When NaYCd2Te4 (P-3m1) (bands: hse06, direction: fastest, kelvin: 300, field: 100, length: 50) is calculated with ensemble Monte Carlo (on r2SCAN's valleys corrected by HSE06), the peak electron drift velocity is 0.63 10⁷ cm/s, the electric field to reach 90% of the maximum electron drift velocity is 88 kV/cm, the electron vd (100 kV/cm) is 0.61 10⁷ cm/s, the average energy per electron in an electric field of 100 kV/cm is 0.153 eV, the electron ⟨v⟩ over the first 50 nm travelled at F = 100 kV/cm is 0.62 10⁷ cm/s and the μe along the field (Monte Carlo) is 76 cm²/Vs. We ran ensemble Monte Carlo (on r2SCAN's valleys corrected by HSE06) on BiYO3 (P4/nmm) (bands: hse06, direction: fastest, kelvin: 300, field: 300, length: 50) (remark: with imaginary phonons left out, still rising where the simulation ends) and found that its peak electron drift velocity is 2.14 10⁷ cm/s. When CuGaS2 (copper thiogallate) (Pna2_1) (bands: hse06, direction: fastest, kelvin: 300, field: 100, length: 50, alpha: 1.21) is calculated with ensemble Monte Carlo (on r2SCAN's valleys corrected by HSE06, with an input set by hand) (remark: with an input chosen by hand), the peak electron drift velocity is 1.70 10⁷ cm/s, the electric field to reach 90% of the maximum electron drift velocity is 27 kV/cm, the electric field at peak electron drift velocity is 39 kV/cm, the drop in electron drift velocity from its peak to its value at twice the peak field is 32 %, the electron vd (100 kV/cm) is 0.94 10⁷ cm/s and the average energy per electron in an electric field of 100 kV/cm is 0.543 eV. We ran ensemble Monte Carlo (on r2SCAN's valleys corrected by HSE06) on Cd2Si3Se8 (P-4) (bands: hse06, direction: fastest, kelvin: 300, field: 100, length: 50) and found that its peak electron drift velocity is 1.07 10⁷ cm/s, its electric field to reach 90% of the maximum electron drift velocity is 79 kV/cm, its electron vd (100 kV/cm) is 1.04 10⁷ cm/s, its average energy per electron in an electric field of 100 kV/cm is 0.136 eV, its electron ⟨v⟩ over the first 50 nm travelled at F = 100 kV/cm is 1.06 10⁷ cm/s and its μe along the field (Monte Carlo) is 190 cm²/Vs.